Calculated properties

1. NiSi(010)/Si(001) contact with Te dopant atoms on interfacial Si sites, incorporated dose: 1.69x10^14 at/cm2: DFT-r2SCAN (remark: a nearly equal site gives another shift; a lone dopant may differ; an idealized interface; this method failed its lab check) energy relative to the main interface site (in place of Si, in the interior of Si) 1.24 eV, energy relative to the main interface site (in place of Si, in the seventh atomic layer of Si) 1.23 eV, energy relative to the main interface site (in place of Si, in the third atomic layer of Si) 0.50 eV, energy relative to the main interface site (in place of Si, in the second atomic layer of Si) 0.00 eV, energy relative to the main interface site (in place of Si, in the first atomic layer of Si) 0.20 eV, energy relative to the main interface site (in place of Si, in the first atomic layer of NiSi) 0.49 eV
2. Se-for-As substitution at the TiN/In0.5Ga0.5As interface, TiN(001) ∥ In0.5Ga0.5As(001), incorporated dose: 1.44x10^14 at/cm2: DFT-HSE06 (remark: an idealized interface; the same calculation in r2SCAN failed its lab check on Si and Ge) energy relative to the main interface site (in place of As, in the interior of In0.5Ga0.5As) 1.21 eV, energy relative to the main interface site (in place of As, in the third atomic layer of In0.5Ga0.5As) 0.76 eV, energy relative to the main interface site (in place of As, in the first atomic layer of In0.5Ga0.5As) 0.00 eV
3. Se in place of Si at the interface of TiN(001) on Si(001), 1.35×10¹⁴ per cm²: DFT-r2SCAN (remark: a lone dopant may differ; an idealized interface; this method failed its lab check) energy relative to the main interface site (in place of Si, in the interior of Si) 2.98 eV, energy relative to the main interface site (in place of Si, in the seventh atomic layer of Si) 2.90 eV, energy relative to the main interface site (in place of Si, in the third atomic layer of Si) 1.76 eV, energy relative to the main interface site (in place of Si, in the first atomic layer of Si) 0.00 eV
4. Sb in place of As at the interface of Pd(001) on GaAs(001), 1.56×10¹⁴ per cm²: DFT-r2SCAN (remark: an idealized interface; this method failed its lab check on Si and Ge) energy relative to the main interface site (in place of As, in the interior of GaAs) 0.25 eV, energy relative to the main interface site (in place of As, in the eighth atomic layer of GaAs) 0.25 eV, energy relative to the main interface site (in place of As, in the fourth atomic layer of GaAs) 0.22 eV, energy relative to the main interface site (in place of As, in the second atomic layer of GaAs) 0.00 eV
5. Sn-for-In substitution at the TiN/InP interface, TiN(001) ∥ InP(001), incorporated dose: 1.43x10^14 at/cm2: DFT-HSE06 (remark: an idealized interface; the same calculation in r2SCAN failed its lab check on Si and Ge) energy relative to the main interface site (in place of In, in the interior of InP) 0.60 eV, energy relative to the main interface site (in place of In, in the fourth atomic layer of InP) 0.24 eV, energy relative to the main interface site (in place of In, in the second atomic layer of InP) 0.00 eV
6. interfacial F interstitial, ScSi(010) on Si(001), incorporated dose: 1.69x10^14 at/cm2: DFT-HSE06 (remark: an idealized interface; the same calculation in r2SCAN failed its lab check) energy relative to the main interface site (as an interstitial, in the interior of Si) 2.17 eV, energy relative to the main interface site (as an interstitial, in the interface) 0.00 eV, energy relative to the main interface site (as an interstitial, in the interior of ScSi) -0.07 eV
7. B in place of Si at the interface of SiO2 on 4H-SiC(0001), 1.74×10¹⁴ per cm²: DFT-HSE06 (remark: energies inside the insulator are largely the cost of charging the slab; an idealized interface; this method failed its lab check) energy relative to the main interface site (in place of Si, in the interior of 4H-SiC) 0.53 eV, energy relative to the main interface site (in place of Si, in the first atomic layer of 4H-SiC) 0.00 eV
8. Al in place of Si at the interface of Y3Si5(0001) on Si(111), 1.3×10¹⁴ per cm²: DFT-r2SCAN (remark: an idealized interface; this method failed its lab check) energy relative to the main interface site (in place of Si, in the interior of Si) 0.91 eV, energy relative to the main interface site (in place of Si, in the sixth atomic layer of Si) 0.74 eV, energy relative to the main interface site (in place of Si, in the third atomic layer of Si) 0.44 eV, energy relative to the main interface site (in place of Si, in the second atomic layer of Si) 0.00 eV, energy relative to the main interface site (in place of Si, in the first atomic layer of Si) 0.42 eV, energy relative to the main interface site (in place of Si, in the second atomic layer of Y3Si5) 0.11 eV
9. interfacial Se_Ge or Se_Si defect in the Ge/Si(110) heterostructure, incorporated dose: 1.59x10^14 at/cm2: DFT-r2SCAN energy relative to the main interface site (in place of Si, in the interior of Si) 0.08 eV, energy relative to the main interface site (in place of Si, in the fifth atomic layer of Si) 0.09 eV, energy relative to the main interface site (in place of Si, in the third atomic layer of Si) 0.09 eV, energy relative to the main interface site (in place of Si, in the second atomic layer of Si) 0.12 eV, energy relative to the main interface site (in place of Si, in the first atomic layer of Si) 0.14 eV, energy relative to the main interface site (in place of Ge, in the first atomic layer of Ge) 0.03 eV
10. C49-TiSi2(010)//Si0.5Ge0.5(001) interface, P on Ge/Si site, incorporated dose: 1.62x10^14 at/cm2: DFT-r2SCAN (remark: an idealized interface; this method failed its lab check) energy relative to the main interface site (in place of Ge, in the interior of Si0.5Ge0.5) 1.77 eV, energy relative to the main interface site (in place of Si, in the interior of Si0.5Ge0.5) 1.84 eV, energy relative to the main interface site (in place of Ge, in the sixth atomic layer of Si0.5Ge0.5) 1.66 eV, energy relative to the main interface site (in place of Si, in the third atomic layer of Si0.5Ge0.5) 1.25 eV, energy relative to the main interface site (in place of Si, in the first atomic layer of Si0.5Ge0.5) 0.77 eV, energy relative to the main interface site (in place of Si, in the first atomic layer of C49-TiSi2) 0.00 eV
11. S in place of Si at the interface of Y3Si5(0001) on Si(111), 1.3×10¹⁴ per cm²: DFT-HSE06 (remark: a lone dopant may differ; an idealized interface; the same calculation in r2SCAN failed its lab check) energy relative to the main interface site (in place of Si, in the interior of Si) 2.78 eV, energy relative to the main interface site (in place of Si, in the third atomic layer of Si) 2.56 eV, energy relative to the main interface site (in place of Si, in the second atomic layer of Y3Si5) 0.00 eV, energy relative to the main interface site (in place of Si, in the interior of Y3Si5) -0.06 eV
12. interfacial F interstitial, NiSi(100) on Si(111), incorporated dose: 1.3x10^14 at/cm2: DFT-HSE06 (remark: another sort of site lies lower; the contact is strongly strained; an idealized interface; the same calculation in r2SCAN failed its lab check) energy relative to the main interface site (as an interstitial, in the interior of Si) 1.35 eV, energy relative to the main interface site (as an interstitial, in the interface) 0.00 eV, energy relative to the main interface site (in place of Si, in the first atomic layer of Si) -0.22 eV, energy relative to the main interface site (as an interstitial, in the interior of NiSi) 2.93 eV
13. TiSi(001)/Si(111) contact with As dopant atoms on interfacial Si sites, incorporated dose: 1.95x10^14 at/cm2: DFT-HSE06 (remark: the contact is strongly strained; an idealized interface; the same calculation in r2SCAN failed its lab check) energy relative to the main interface site (in place of Si, in the interior of Si) 1.08 eV, energy relative to the main interface site (in place of Si, in the third atomic layer of Si) 0.82 eV, energy relative to the main interface site (in place of Si, in the first atomic layer of TiSi) 0.00 eV, energy relative to the main interface site (in place of Si, in the interior of TiSi) 0.63 eV
14. B-doped TiC(111)/4H-SiC(0001) interface (B on Si site), incorporated dose: 3.05x10^14 at/cm2: DFT-HSE06 (remark: a lone dopant may differ; an idealized interface; the same calculation in r2SCAN failed its lab check on Si and Ge) energy relative to the main interface site (in place of Si, in the interior of 4H-SiC) 2.12 eV, energy relative to the main interface site (in place of Si, in the third atomic layer of 4H-SiC) 1.07 eV, energy relative to the main interface site (in place of Si, in the first atomic layer of 4H-SiC) 0.00 eV
15. Sb impurity on the Si site at the interface between C54-phase TiSi2(311) and Si(111), incorporated dose: 1.3x10^14 at/cm2: DFT-HSE06 (remark: the contact is strongly strained; an idealized interface; the same calculation in r2SCAN failed its lab check) energy relative to the main interface site (in place of Si, in the interior of Si) 0.92 eV, energy relative to the main interface site (in place of Si, in the third atomic layer of Si) 0.28 eV, energy relative to the main interface site (in place of Si, in the second atomic layer of Si) 0.00 eV, energy relative to the main interface site (in place of Si, in the interior of C54-TiSi2) 0.47 eV
16. phosphorus substituted for germanium or silicon at the interface between SiO2 and the Si0.75Ge0.25(001) substrate, incorporated dose: 1.66x10^14 at/cm2: DFT-r2SCAN (remark: a nearly equal site gives another shift; energies inside the oxide are probably several eV too high; an idealized interface; this method failed its lab check) energy relative to the main interface site (in place of Si, in the first atomic layer of Si0.75Ge0.25) 2.07 eV, energy relative to the main interface site (in place of Si, in the interior of SiO2) 4.53 eV, energy relative to the main interface site (in place of O, in the interior of SiO2) 1.03 eV
17. Pd(001) contact on GaN(0001) with N replaced by Sb at the interface, incorporated dose: 1.42x10^14 at/cm2: DFT-r2SCAN (remark: a lone dopant may differ; an idealized interface; this method failed its lab check on Si and Ge) energy relative to the main interface site (in place of N, in the interior of GaN) 5.58 eV, energy relative to the main interface site (in place of N, in the sixth atomic layer of GaN) 5.46 eV, energy relative to the main interface site (in place of N, in the fourth atomic layer of GaN) 5.11 eV, energy relative to the main interface site (in place of N, in the interface) 0.00 eV, energy relative to the main interface site (in place of N, in the second atomic layer of GaN) 1.50 eV
18. interfacial P_Ge or P_Si defect in the Ge/Si(001) heterostructure, incorporated dose: 1.69x10^14 at/cm2: DFT-HSE06 energy relative to the main interface site (in place of Si, in the interior of Si) -0.03 eV, energy relative to the main interface site (in place of Si, in the third atomic layer of Si) 0.00 eV, energy relative to the main interface site (in place of Si, in the second atomic layer of Si) 0.05 eV, energy relative to the main interface site (in place of Ge, in the interior of Ge) 0.28 eV
19. NiGe(101)/Ge(111) contact with P dopant atoms on interfacial Ge sites, incorporated dose: 1.79x10^14 at/cm2: DFT-r2SCAN (remark: an idealized interface; this method failed its lab check) energy relative to the main interface site (in place of Ge, in the interior of Ge) 1.28 eV, energy relative to the main interface site (in place of Ge, in the sixth atomic layer of Ge) 1.16 eV, energy relative to the main interface site (in place of Ge, in the third atomic layer of Ge) 0.95 eV, energy relative to the main interface site (in place of Ge, in the first atomic layer of Ge) 0.69 eV, energy relative to the main interface site (in place of Ge, in the first atomic layer of NiGe) 0.00 eV, energy relative to the main interface site (in place of Ge, in the second atomic layer of NiGe) 0.29 eV
20. Se substituting for Sb at the InAs/GaSb(001) heterointerface, incorporated dose: 1.33x10^14 at/cm2: DFT-HSE06 energy relative to the main interface site (in place of Sb, in the interior of GaSb) 0.24 eV, energy relative to the main interface site (in place of Sb, in the first atomic layer of GaSb) 0.00 eV
21. GeO2/Ge(111) heterojunction with P replacing an interfacial Ge atom, incorporated dose: 1.79x10^14 at/cm2: DFT-HSE06 (remark: energies inside the insulator are largely the cost of charging the slab; an idealized interface; this method failed its lab check) energy relative to the main interface site (in place of Ge, in the interior of Ge) 1.23 eV, energy relative to the main interface site (in place of Ge, in the interface) -0.02 eV
22. Ti5Si3(10-11)/Si(001) contact with In dopant atoms on interfacial Si sites, incorporated dose: 1.69x10^14 at/cm2: DFT-r2SCAN (remark: another sort of site lies lower; the contact is strongly strained; an idealized interface; this method failed its lab check) energy relative to the main interface site (in place of Si, in the interior of Si) 1.38 eV, energy relative to the main interface site (in place of Si, in the seventh atomic layer of Si) 1.28 eV, energy relative to the main interface site (in place of Si, in the third atomic layer of Si) 0.00 eV, energy relative to the main interface site (in place of Si, in the second atomic layer of Si) 0.23 eV, energy relative to the main interface site (in place of Si, in the first atomic layer of Si) 0.45 eV, energy relative to the main interface site (in place of Ti, in the interior of Ti5Si3) 0.68 eV
23. TiSi(101)/Si(001) contact with In dopant atoms on interfacial Si sites, incorporated dose: 1.69x10^14 at/cm2: DFT-HSE06 (remark: an idealized interface; the same calculation in r2SCAN failed its lab check) energy relative to the main interface site (in place of Si, in the interior of Si) 1.25 eV, energy relative to the main interface site (in place of Si, in the third atomic layer of Si) 0.89 eV, energy relative to the main interface site (in place of Si, in the first atomic layer of Si) 0.16 eV, energy relative to the main interface site (in place of Si, in the first atomic layer of TiSi) 0.00 eV, energy relative to the main interface site (in place of Si, in the interior of TiSi) 1.80 eV
24. Se-for-Ge/Si substitution at the Ti5Si3(0001)/Si0.5Ge0.5(111) heterointerface, incorporated dose: 1.88x10^14 at/cm2: DFT-r2SCAN (remark: another sort of site lies lower; the contact is strongly strained; a lone dopant may differ; an idealized interface; this method failed its lab check) energy relative to the main interface site (in place of Ge, in the interior of Si0.5Ge0.5) 2.50 eV, energy relative to the main interface site (in place of Si, in the interior of Si0.5Ge0.5) 2.56 eV, energy relative to the main interface site (in place of Si, in the sixth atomic layer of Si0.5Ge0.5) 2.42 eV, energy relative to the main interface site (in place of Ge, in the third atomic layer of Si0.5Ge0.5) 1.24 eV, energy relative to the main interface site (in place of Ge, in the first atomic layer of Si0.5Ge0.5) 0.34 eV, energy relative to the main interface site (in place of Si, in the first atomic layer of Ti5Si3) 0.49 eV
25. P substituting for As at the In0.5Al0.5As/In0.5Ga0.5As(001) heterointerface, incorporated dose: 1.44x10^14 at/cm2: DFT-r2SCAN energy relative to the main interface site (in place of As, in the interior of In0.5Ga0.5As) 0.06 eV, energy relative to the main interface site (in place of As, in the seventh atomic layer of In0.5Ga0.5As) 0.06 eV, energy relative to the main interface site (in place of As, in the third atomic layer of In0.5Ga0.5As) 0.05 eV, energy relative to the main interface site (in place of As, in the first atomic layer of In0.5Ga0.5As) 0.03 eV, energy relative to the main interface site (in place of As, in the second atomic layer of In0.5Al0.5As) 0.00 eV, energy relative to the main interface site (in place of As, in the interior of In0.5Al0.5As) 0.00 eV
26. As substituting for N at the In0.25Ga0.75N/GaN(0001) heterointerface, incorporated dose: 2.85x10^14 at/cm2: DFT-HSE06 energy relative to the main interface site (in place of N, in the interior of GaN) 0.46 eV, energy relative to the main interface site (in place of N, in the first atomic layer of In0.25Ga0.75N) 0.00 eV, energy relative to the main interface site (in place of N, in the interior of In0.25Ga0.75N) 0.14 eV
27. Pt substituting for Sc at the ScSi(010)/Si(001) interface, incorporated dose: 1.69x10^14 at/cm2: DFT-HSE06 (remark: another sort of site lies lower; an idealized interface; the same calculation in r2SCAN failed its lab check) energy relative to the main interface site (in place of Si, in the second atomic layer of Si) -0.28 eV, energy relative to the main interface site (in place of Sc, in the first atomic layer of ScSi) 0.00 eV, energy relative to the main interface site (in place of Sc, in the interior of ScSi) 0.91 eV
28. P substituting for Sb at the InAs/GaSb(001) heterointerface, incorporated dose: 1.33x10^14 at/cm2: DFT-HSE06 energy relative to the main interface site (in place of Sb, in the interior of GaSb) 0.11 eV, energy relative to the main interface site (in place of Sb, in the third atomic layer of GaSb) 0.12 eV, energy relative to the main interface site (in place of Sb, in the first atomic layer of GaSb) 0.00 eV
29. Se in place of Si at the interface of C49-TiSi2(010) on Si(001), 1.69×10¹⁴ per cm²: DFT-r2SCAN (remark: the contact is strongly strained; a lone dopant may differ; an idealized interface; this method failed its lab check) energy relative to the main interface site (in place of Si, in the interior of Si) 2.84 eV, energy relative to the main interface site (in place of Si, in the sixth atomic layer of Si) 2.73 eV, energy relative to the main interface site (in place of Si, in the third atomic layer of Si) 1.87 eV, energy relative to the main interface site (in place of Si, in the first atomic layer of Si) 1.11 eV, energy relative to the main interface site (in place of Si, in the first atomic layer of C49-TiSi2) 0.00 eV, energy relative to the main interface site (in place of Si, in the interior of C49-TiSi2) 2.66 eV
30. substitutional Ga on Ge or Si sites at the Si/Si0.75Ge0.25(001) heterointerface, incorporated dose: 1.66x10^14 at/cm2: DFT-HSE06 (remark: the alloy is an ordered stand-in) energy relative to the main interface site (in place of Si, in the interior of Si0.75Ge0.25) -0.01 eV, energy relative to the main interface site (in place of Si, in the third atomic layer of Si0.75Ge0.25) 0.00 eV, energy relative to the main interface site (in place of Si, in the second atomic layer of Si0.75Ge0.25) 0.01 eV, energy relative to the main interface site (in place of Si, in the interior of Si) 0.15 eV
31. H_i at the Si0.75Ge0.25/Si(001) heterointerface, incorporated dose: 1.69x10^14 at/cm2: DFT-r2SCAN (remark: the alloy is an ordered stand-in) energy relative to the main interface site (as an interstitial, in the interior of Si) 0.02 eV, energy relative to the main interface site (as an interstitial, in the interface) 0.00 eV, energy relative to the main interface site (as an interstitial, in the interior of Si0.75Ge0.25) 0.03 eV
32. boron substituted for gallium or indium at the interface between In0.25Ga0.75N and the GaN(0001) substrate, incorporated dose: 2.85x10^14 at/cm2: DFT-r2SCAN energy relative to the main interface site (in place of Ga, in the interior of GaN) 0.66 eV, energy relative to the main interface site (in place of Ga, in the fifth atomic layer of GaN) 0.64 eV, energy relative to the main interface site (in place of Ga, in the third atomic layer of GaN) 0.65 eV, energy relative to the main interface site (in place of Ga, in the first atomic layer of GaN) 0.55 eV, energy relative to the main interface site (in place of Ga, in the second atomic layer of In0.25Ga0.75N) 0.00 eV, energy relative to the main interface site (in place of Ga, in the interior of In0.25Ga0.75N) 0.07 eV